{"formula": "a shorted capacitor of tetragonal (P4mm) PbTiO3 (001) on SrO-ended SrRuO3(001) and under SrO-ended SrMoO3(001)", "case": "17 cation planes thick, ending in TiO2, cubic perovskite SrRuO3 and cubic perovskite SrMoO3 strained to fit the film, abrupt single-domain model, polarized away from the top interface", "xc": "spin-polarized r2SCAN+rVV10 on geometries relaxed without spin", "remark": "the same calculation in HSE06 missed its lab check; carriers spilled into the film in r2SCAN+rVV10, so barriers and fields reflect a pinned band edge, not the interface", "electron barrier (interface that the polarization points away from) [eV]": 0.86, "electron barrier (interface that the polarization points toward) [eV]": -0.41, "hole barrier (interface that the polarization points away from) [eV]": 1.12, "hole barrier (interface that the polarization points toward) [eV]": 2.39}
{"formula": "a shorted capacitor of tetragonal (P4mm) PbTiO3 (001) on SrO-ended SrRuO3(001) and under SrO-ended SrVO3(001)", "case": "17 cation planes thick, ending in TiO2, cubic perovskite SrRuO3 and cubic perovskite SrVO3 strained to fit the film, abrupt single-domain model, polarized away from the top interface, reached by spontaneous reversal from the opposite polarity", "xc": "r2SCAN+rVV10", "remark": "the same calculation in HSE06 missed its lab check; carriers spilled into the film in r2SCAN+rVV10, so barriers and fields reflect a pinned band edge, not the interface", "electron barrier (interface that the polarization points away from) [eV]": 1.01, "electron barrier (interface that the polarization points toward) [eV]": -0.25, "hole barrier (interface that the polarization points away from) [eV]": 0.95, "hole barrier (interface that the polarization points toward) [eV]": 2.21}
{"formula": "short-circuited Pt/o-Hf0.5Zr0.5O2/Pt heterostructure (polar Pca2_1 phase, all layers (111)-oriented)", "case": "6 cation planes thick, ordered alloy, fcc Pt strained to fit the film, abrupt single-domain model, polarization counted from cubic fluorite, with W in place of all the outermost cations and 1 O added for each outermost cation at its top interface, polarized toward the top interface", "xc": "r2SCAN+rVV10", "remark": "the same calculation in HSE06 missed its lab check; an electrode reconstructed; the film became distorted at an interface", "electron barrier (interface that the polarization points away from) [eV]": 2.32, "electron barrier (interface that the polarization points toward) [eV]": 1.82, "hole barrier (interface that the polarization points away from) [eV]": 2.35, "hole barrier (interface that the polarization points toward) [eV]": 2.85}
{"formula": "short-circuited Ir/o-Hf0.5Zr0.5O2/Ir heterostructure (polar Pca2_1 phase, all layers (111)-oriented)", "case": "idealized single-domain stack with sharp interfaces, ordered alloy film of 10 cation planes, its in-plane lattice imposed on cubic close-packed Ir, polarization taken as the change from cubic fluorite", "xc": "TASK on r2SCAN+rVV10 geometries", "remark": "the same calculation in HSE06 missed its lab check", "electron barrier (interface that the polarization points away from) [eV]": 2.58, "electron barrier (interface that the polarization points toward) [eV]": 2.73, "hole barrier (interface that the polarization points away from) [eV]": 2.73, "hole barrier (interface that the polarization points toward) [eV]": 2.58}
{"formula": "a shorted capacitor of monoclinic (P21/c) HfO2 (001) between Pt(110) electrodes", "case": "8 cation planes thick, clamped to the polar phase's lattice, twofold axis a along the polar phase's long axis, fcc Pt strained to fit the film, abrupt single-domain model", "xc": "TASK on r2SCAN+rVV10 geometries", "remark": "the same calculation in HSE06 missed its lab check; the electrode is strained by up to 6.2%; an electrode reconstructed", "electron barrier (mean of both interfaces) [eV]": 2.80, "hole barrier (mean of both interfaces) [eV]": 2.68}
{"formula": "short-circuited Rh/o-Hf0.5Zr0.5O2/Rh heterostructure (polar Pca2_1 phase, all layers (001)-oriented)", "case": "idealized single-domain stack with sharp interfaces, ordered alloy film of 8 cation planes, its in-plane lattice imposed on cubic close-packed Rh, polarization taken as the change from cubic fluorite", "xc": "PBEsol on r2SCAN+rVV10 geometries", "remark": "the same calculation in HSE06 missed its lab check; the electrode is strained by up to 6.2%; an electrode reconstructed", "electron barrier (interface that the polarization points away from) [eV]": 1.86, "electron barrier (interface that the polarization points toward) [eV]": 2.51, "hole barrier (interface that the polarization points away from) [eV]": 2.18, "hole barrier (interface that the polarization points toward) [eV]": 1.53}
{"formula": "a shorted capacitor of polar (Pca21) Hf0.5Zr0.5O2 (001) between Ti-ended TiN(111) electrodes", "case": "8 cation planes thick, ordered alloy, rock-salt TiN strained to fit the film, abrupt single-domain model, polarization counted from cubic fluorite, with 1/2 O removed for each outermost cation at its top interface, polarized toward the top interface", "xc": "HSE06 band edges on the r2SCAN+rVV10 line-up", "remark": "this method missed its lab check; the film became distorted at an interface", "electron barrier (interface that the polarization points away from) [eV]": 1.41, "electron barrier (interface that the polarization points toward) [eV]": 0.88}
{"formula": "a shorted capacitor of wurtzite Al0.67Sc0.33N (0001) on Mo(110) and under Al(111)", "case": "8 cation planes thick, ordered alloy with zigzag chains of the rarer cation, bcc Mo and fcc Al strained to fit the film, abrupt single-domain model, polarized away from the top interface", "xc": "HSE06 band edges on the r2SCAN+rVV10 line-up", "remark": "this method missed its lab check; an electrode reconstructed", "electron barrier (interface that the polarization points away from) [eV]": 1.34, "electron barrier (interface that the polarization points toward) [eV]": 1.80, "hole barrier (interface that the polarization points away from) [eV]": 2.97, "hole barrier (interface that the polarization points toward) [eV]": 2.52}
{"formula": "a shorted capacitor of tetragonal (P4mm) PbTiO3 (001) between SrO-ended SrRuO3(001) electrodes", "case": "17 cation planes thick, ending in TiO2, cubic perovskite SrRuO3 strained to fit the film, abrupt single-domain model, with Nb in place of all the outermost cations at its top interface, polarized away from the top interface", "xc": "PBEsol on r2SCAN+rVV10 geometries", "remark": "the same calculation in HSE06 missed its lab check; sensitive to the k-mesh; carriers spilled into the film in r2SCAN+rVV10, so barriers and fields reflect a pinned band edge, not the interface; electrons in the film probably pin an interface's barrier", "electron barrier (interface that the polarization points away from) [eV]": 0.20, "electron barrier (interface that the polarization points toward) [eV]": -0.30, "hole barrier (interface that the polarization points away from) [eV]": 1.45, "hole barrier (interface that the polarization points toward) [eV]": 1.96}
{"formula": "wurtzite Al0.67Sc0.33N(0001) thin-film capacitor with its top and bottom Au(001) electrodes shorted together", "case": "thickness 8 cation planes, cation-ordered alloy (zigzag chains of the less abundant cation), fcc-Au strained in plane to the ferroelectric, atomically sharp interfaces, monodomain", "xc": "HSE06 band edges on the r2SCAN+rVV10 line-up", "remark": "this method missed its lab check", "electron barrier (interface that the polarization points away from) [eV]": 2.36, "electron barrier (interface that the polarization points toward) [eV]": 1.75, "hole barrier (interface that the polarization points away from) [eV]": 1.64, "hole barrier (interface that the polarization points toward) [eV]": 2.25}
{"formula": "MFM capacitor at 0 V (ferroelectric: tetragonal P4mm PbZr0.5Ti0.5O3 (001), both electrodes: Ag (001))", "case": "16 cation planes thick, ending in (Zr,Ti)O2 below and PbO above, ordered alloy, fcc Ag strained to fit the film, single domain, polarized toward the top interface", "xc": "TASK on r2SCAN+rVV10 geometries", "remark": "the same calculation in HSE06 missed its lab check; sensitive to the k-mesh", "electron barrier (interface that the polarization points away from) [eV]": 2.28, "electron barrier (interface that the polarization points toward) [eV]": 1.39, "hole barrier (interface that the polarization points away from) [eV]": 1.14, "hole barrier (interface that the polarization points toward) [eV]": 2.03}
{"formula": "short-circuited capacitor of tetragonal P4mm BaTiO3 (001) between a SrO-terminated SrRuO3(001) bottom electrode and a SrO-terminated SrMoO3(001) top electrode", "case": "17 cation planes thick, ending in TiO2, cubic perovskite SrRuO3 and cubic perovskite SrMoO3 strained to fit the film, abrupt single-domain model, polarized away from the top interface", "xc": "RPBE on r2SCAN+rVV10 geometries", "remark": "the same calculation in HSE06 missed its lab check; sensitive to the k-mesh; sensitive to spin; a band edge is near the Fermi level in r2SCAN+rVV10, so carriers may spill into the film", "electron barrier (interface that the polarization points away from) [eV]": 0.30, "electron barrier (interface that the polarization points toward) [eV]": 0.03, "hole barrier (interface that the polarization points away from) [eV]": 1.61, "hole barrier (interface that the polarization points toward) [eV]": 1.87}
{"formula": "short-circuited RhAl/PbZr0.5Ti0.5O3/RhAl (001) heterostructure with Rh-terminated RhAl and with PbZr0.5Ti0.5O3 in the tetragonal P4mm phase", "case": "17 cation planes thick, ending in (Zr,Ti)O2, ordered alloy, CsCl-type RhAl strained to fit the film, abrupt single-domain model", "xc": "r2SCAN+rVV10", "remark": "the same calculation in HSE06 missed its lab check; the electrode is strained by up to 5.2%; carriers spilled into the film in r2SCAN+rVV10, so barriers and fields reflect a pinned band edge, not the interface", "electron barrier (interface that the polarization points away from) [eV]": 1.36, "electron barrier (interface that the polarization points toward) [eV]": -0.11, "hole barrier (interface that the polarization points away from) [eV]": 1.47, "hole barrier (interface that the polarization points toward) [eV]": 2.94}
{"formula": "shorted FeCAP made of (001)-oriented Pca21 Hf0.5Zr0.5O2 and (100)-oriented, oxygen-terminated RuO2 electrodes", "case": "8 cation planes thick, ordered alloy, rutile RuO2 strained to fit the film, abrupt single-domain model, polarization counted from cubic fluorite, with 1 O removed for each outermost cation at its top interface, polarized away from the top interface", "xc": "HSE06 band edges on the r2SCAN+rVV10 line-up", "remark": "this method missed its lab check; an electrode reconstructed; sensitive to spin", "electron barrier (interface that the polarization points away from) [eV]": 2.65, "electron barrier (interface that the polarization points toward) [eV]": 2.24, "hole barrier (interface that the polarization points away from) [eV]": 3.11, "hole barrier (interface that the polarization points toward) [eV]": 3.52}
{"formula": "a shorted capacitor of polar (Pca21) ZrO2 (001) on Ti-ended TiN(111) and under Mo(110)", "case": "8 cation planes thick, rock-salt TiN and bcc Mo strained to fit the film, abrupt single-domain model, polarization counted from cubic fluorite, polarized toward the top interface", "xc": "LDA on r2SCAN+rVV10 geometries", "remark": "the same calculation in HSE06 missed its lab check", "electron barrier (interface that the polarization points away from) [eV]": 0.71, "electron barrier (interface that the polarization points toward) [eV]": 1.24, "hole barrier (interface that the polarization points away from) [eV]": 3.11, "hole barrier (interface that the polarization points toward) [eV]": 2.57}